Simulation summary

We ran binary-encounter-Bethe (BEB) theory on G0W0 levels//ωB97X-D3(BJ) on gaseous MoCl5(SMe) (name: pentachloro(methanethiolato)molybdenum) (remark: not checked against measurements; spin-contaminated) and found that its electron-impact ionisation rate coefficient for Maxwellian electrons at kT = 2 eV is 7.2e-16 m³/s, its electron-impact ionisation rate coefficient for Maxwellian electrons at kT = 3 eV is 6.4e-15 m³/s, its electron-impact ionisation rate coefficient for Maxwellian electrons at kT = 5 eV is 4.3e-14 m³/s and its electron-impact ionisation rate coefficient for Maxwellian electrons at kT = 10 eV is 2.2e-13 m³/s.
When the reaction Ir(hfac)(CO)2(g) + 10 H2O(g) → Ir(s) + 7 CO2(g) + 15/2 H2(g) + 6 HF(g) (hfac: hexafluoroacetylacetonate) is calculated with CCSD(T) with measured sublimation enthalpies, the heat of reaction at 298 K (ΔH) is -0.51 eV.
When an In atom (with a share of the trapped electrons; neighbours O at 2.19, 2.22, 2.29 and 2.38 Å; nearest metal Zn at 2.82 Å; 2.88 Å from the defect) at interstitial H (charge -1; as a hydroxyl; nearest metals Zn at 2.4 Å, Zn at 2.7 Å, Zn at 2.7 Å, In at 2.8 Å and In at 2.9 Å) in In-Zn-O in the amorphous phase (In:Zn at. ratio 1:3) is calculated with LAK on r²SCAN geometries (remark: such values missed their lab check, which had only other elements; a learned potential made the glass; it may ionize in a larger cell; metals trap two of the electrons, and in HSE06 such forms are almost never as stable as charge +1; includes a lasting rearrangement of the glass; the sign means little, as η is near 1), the ¹¹⁵In quadrupolar coupling constant C_Q is 131 MHz and the quadrupole asymmetry parameter η is 0.92.
We ran HSE06-D3(BJ)//r²SCAN+rVV10 on the etch step (*N)SiF3 + H(g) → *N• + SiHF3(g) (H• breaking the last Si-N back bond, from the Si side; once the site has reacted with 2 HF) on β-Si3N4(0001) with 6.0 F and 6.0 NH per nm² (1.50 nm² cell) (remark: not checked against measurements) and found that its ΔE_ads prior to reaction (< 0 when bound) is -0.03 eV, its E_rxn (non-interacting products minus non-interacting reactants) is 0.92 eV, its reaction energy ΔE_r (free reactants to adsorbed products, desorption excluded) is 0.51 eV and its desorption energy of the gas-phase product is 0.41 eV.
When gaseous LaCl2(NHtBu) (name: (tert-butylamido)dichlorolanthanum) is calculated with binary-encounter-Bethe (BEB) theory on Hartree-Fock orbitals with an ωB97M-V threshold (remark: not checked against measurements), the total electron ionization (EI) cross-section maximum is 23.9 Å² and the electron energy at the peak of the ionisation cross section is 73 eV.
We ran PBEsol on the band of the rock of CH3 bonded to N (mixed with the antisymmetric deformation of CH3 bonded to N; the 2nd highest in wavenumber of 4 such; one mode per cell) at the reacting site after the step O-H* + SiMe2(NMe2)2 → O-SiMe(NMe2)2* + CH4 on (101) surface of α-cristobalite SiO2 with 4.9 Q³ silanols/nm² (in-plane cell area of 1.6 nm²) (remark: such values missed their lab check in r2SCAN+rVV10; the product may have lower forms) and found that its ν̃_harm is 1236 cm⁻¹.
We ran PBEsol on polar orthorhombic (Pca21) Hf0.5Zr0.5O2 with Ti on 12.5% of the cation sites ((111) film at -2% biaxial strain, one quasi-random Hf14Zr14Ti4O64 cell) (remark: not checked against measurements) and found that its ε_r^S (static, mean) is 26.3, its out-of-plane static relative permittivity of the film, strain-clamped is 28.1, its tr(ε_∞)/3 is 5.63, its clamped static relative permittivity along a (long axis) is 23.1, its κ along b (static, fixed strain) is 28.5 and its clamped static relative permittivity along the polar axis c is 27.2.
We ran r²SCAN on r²SCAN+rVV10 geometries on a C atom (bonded to 2 O and C, and to O and La of the surface) of intact adsorbed acetic acid on pristine (0001) facet of hexagonal-phase La2O3 (adsorption density 0.83 nm⁻²) (remark: at best metastable, as a reacted form is lower) and found that its ground-state q_Bader(C) is 1.58 e.
We ran r²SCAN on an O atom (bonded to 1 In and 2 Ga; 3.48 Å from the defect) at an O vacancy holding two H (charge 0; as two H on metals; the missing O was bonded to 2 Ga and 1 Zn; nearest metals Zn at 1.7 Å, Ga at 1.9 Å, Ga at 2.1 Å, Ga at 3.1 Å and Zn at 3.3 Å) in a-In–Ga–Zn–O with cation ratio In:Ga:Zn = 1:2:1 (remark: such values missed their lab check; a learned potential made the glass) and found that its ¹⁷O NMR quadrupolar coupling parameter C_Q is 4.93 MHz and its quadrupole asymmetry parameter η is 0.32.
We ran LAK with a full core hole on r²SCAN geometries on the mean spectrum of 8 random O atoms in amorphous Ga-Zn oxide (Ga:Zn = 1:5) (defect-free, quenched sample 2, 1 eV broadening, energy scale calibrated to ZnO's measured peak) (remark: not checked against measurements; a learned potential made the glass) and found that its X-ray absorption cross-section σ at O K-edge peak 1 of 2 is 0.96 Mb and its peak absorption cross section at the oxygen K edge (2nd peak out of 2) is 0.85 Mb.
We ran HSE06 on a Ta_i center in monoclinic ordered Sc0.125Al0.875N [Cm] (atomically ordered alloy) and found that its closest tantalum–nitrogen distance, charge state -1 is 2.08 Å and its closest tantalum–nitrogen distance, charge state -3 is 2.09 Å.
When randomly placed B atoms on Al sites in cubic nickel monoaluminide [Pm-3m] (Al-site fraction 12%, overall site fraction 6.1/100) is calculated with PBEsol (remark: many defects may have changed form on relaxing), the typical B–B nearest-neighbor distance is 3.38 Å, the typical d_NN(B→Al) is 2.60 Å, the typical d_NN(B→Ni) is 2.06 Å, the typical Al–Al nearest-neighbor distance is 2.74 Å, the typical d_NN(Al→Ni) is 2.42 Å and the typical Ni–Ni nearest-neighbor distance is 2.60 Å.
When the surface reaction cyclo[C(CHCH2)CH(O)CHCHCH](ads) → cyclo[C(CHCH)CH(O)CHCHCH](ads) + H(ads) on Rh(100) is calculated with rev-vdW-DF2, the d_TS(C-H), breaking bond is 1.62 Å, the absolute value of the transition-state imaginary frequency, frozen slab is 785 cm⁻¹, the net Bader charge of the adsorbate at the transition state is -0.76 e and the zero-point energy contribution to the forward activation barrier is -0.14 eV.
When Li substituted at the Ru position in non-crystalline Ru80P20 (unweighted average over sites) is calculated with PBEsol on r²SCAN geometries (remark: the same calculation in r2SCAN missed its lab check; a learned potential made the glass; only 2 sites gave a value; sites were chosen for an easy hop of the host's atom), the activation energy of the vacancy hop relative to that of Ru itself (difference in barriers minus vacancy binding) is -0.98 eV.
When the oxidation of the Si-C bond in the SiC-or-SiCO model cluster Si(OH)2F-CH2SiH3 by H2O2 in water (stepwise oxidative pathway, 1 M etchant, 3 added explicit waters) is calculated with PBE0-D3(BJ)/SMD//B3LYP-D4 (remark: this method missed its lab check), the Gibbs free energy of association of the separated reactants into the reactant complex at 25 °C is 17.5 kJ/mol, the Gibbs free energy of the intermediate (adduct) relative to the separated reactants at 25 °C is 65.3 kJ/mol, the G(TS2) − G(separated reactants), C–O forming, Si–C breaking, O–O breaking, H transfer, 25 °C is 128.8 kJ/mol and the relative free energy of the product complex (PC) at 25 °C, with the sum of the isolated reactants set to zero is -292.4 kJ/mol.
We ran HSE06 (partly with r²SCAN force constants) + T-matrix and Boltzmann transport on an Al_i center in rhombohedral IGZO [R3m] (orientationally averaged, ordered configuration, 1×10²⁰ cm⁻³ defects in the +3 charge state, without scattering by free carriers) (remark: the same calculation in r2SCAN missed its lab check on dopants that give free carriers; the defect's scattering is probably a little low; the real, disordered material conducts heat much less well; probably a little high, from the phonon mesh) and found that its relative decrease in lattice thermal conductivity κ_L at 300 K is 39 % and its additional thermal resistivity at 300 K is 26 m K/kW.